First-principles data

| Compound | Symmetry | System | Functional | Remark | Result |
|---|---|---|---|---|---|
| V2AlC MAX phase | P63/mmc | - | r2SCAN | - | near-Fermi-level density of states (DOS, window half-width ≈ 0.2 eV) 0.538 states/eV per atom |
| Ru₃Pt | Imm2, #44 | - | PBE | - | near-Fermi-level density of states (DOS, window half-width ≈ 0.2 eV) 1.060 states/eV per atom; mean Fermi speed 3.993 10⁵ m/s |
| Ta₂W₃N₅ | P-6m2, #187 | C replacing N (C(N)) (next to 6 Ta), C doping level: 20% | PBEsol | - | near-Fermi-level density of states (DOS, window half-width ≈ 0.4 eV) 0.395 states/eV per atom |
| ordered In₀.₂₅Al₀.₇₅N(11-20) slab | P3m1, #156 | 8.0 Å thick layer | HSE06@PBE | - | electron affinity (EA) 3.62 eV |
| Hg₂Al₃InSe₈ | C2, #5 | - | PW91 | - | hole effective mass m_h* harmonically averaged over directions 0.378 m0; alloy formation enthalpy from the I-4 parent compounds HgIn₂Se₄ and HgAl₂Se₄ 2.952 meV per atom |
| wurtzite AlN | P63mc | (11-20) surface, 6.3 Å film | PBE | - | surface energy σ 2.20 J/m2 |
| WMoSeTe3 | Cm | neutral Te vacancy (site 6 of 6), 24-atom cell | LDA | - | computed energy separation between the highest filled and lowest empty states 0.000 eV |
| D019 MoRh3 | P63/mmc | (0001) surface, 8.7 Å film | PBEsol | - | near-Fermi-level density of states (DOS, window half-width ≈ 0.2 eV) 1.305 states/eV per atom |
| Hf2SnSiO8 | I-4m2 | Y substituting for Hf (4-fold site), 1 in 4 | PBE | doubtful: it includes the strain energy of another functional's geometry | substitution energy 2.25 eV |
| Pd | Fm-3m | - | LDA (VWN) | doubtful | near-Fermi-level density of states (DOS, window half-width ≈ 0.4 eV) 1.585 states/eV per atom |
| Ni₂AuIn₂(11-20) slab | P3m1, #156 | 8.6 Å thick layer | r2SCAN | - | vacuum work function 4.48 eV |
| ordered In₀.₅Al₀.₅Sb | P-4m2, #115 | - | B3LYP | - | computed largest eigenvalue gap in the neighborhood of the Fermi level 1.917 eV; computed energy separation between the highest filled and lowest empty states 1.917 eV |